{"compound": "homogeneous gas reaction in which IrCl(CO)2 oxidatively adds CH3CH2I to afford Ir(C2H5)ClI(CO)2", "method": "ωB97X-D3(BJ)", "q(Ir) (Hirshfeld, product) [e]": 0.21}